Calculated properties

1. quartz-type BAsO₄ (P3₁21), interstitial B (Bᵢ): r2SCAN with HSE06 band edges photoluminescence linewidth at 300 K for recombination of a conduction-band electron with the defect in charge state +3 0.82 eV
2. Ba₄SeS₃ (Cmmm), vanadium at the Ba position, 4j, frac. coords. 0 0.25 0.5: r2SCAN+rVV10 with HSE06 band edges free-to-bound emission linewidth at 300 K (hole capture in charge state 0) 0.53 eV
3. rock-salt MgS (Fm3̄m), vanadium at the Mg position: r2SCAN with HSE06 band edges photoluminescence linewidth at 300 K for recombination of a conduction-band electron with the defect in charge state +1 0.41 eV
4. K2ZrGe2O7 (C2/c), N on O's site, site 4e at 0 0.14 0.25: r2SCAN with HSE06 band edges (remark: further charges may be stable) photoluminescence linewidth at 300 K for recombination of a conduction-band electron with the defect in charge state 0 0.72 eV